First-principles data

| compound | symmetry | method | formation enthalpy [eV atom⁻¹] |
|---|---|---|---|
| Zr3PTe3 | P21/m | r2SCAN+rVV10 | -1.2 |
| trigonal PbCrAsO6 | P312, No. 149 | r2SCAN+U | -1.6 |
| rhombohedral Tl4Pu3TiS8 | R-3m, No. 166 | r2SCAN+rVV10 | -1.4 |
| La2Ce3PuN6 | C2/m | r2SCAN | -1.6 |